Computed values

With PBEsol with a finer k-mesh on r²SCAN+rVV10 geometries, we obtain for a metal-ferroelectric-metal stack of (111)-oriented Pca2_1 Hf$_{0.5}$Zr$_{0.5}$O$_2$ and Pt(111) electrodes at zero bias (6 cation planes thick, ordered alloy, fcc Pt strained to fit the film, abrupt single-domain model, polarization counted from cubic fluorite, polarized from bottom to top, with one O vacancy just under cation plane 2 from the bottom (by its place in the cubic fluorite), on a site that is threefold in the bulk, one per 45 Å², neutral cell) (remark: not checked against measurements; an electrode reconstructed; the defect is spread over several sites) a vacancy formation energy E$_f$ (O$_2$ reference at 0 K, no correction) of 3.59 eV.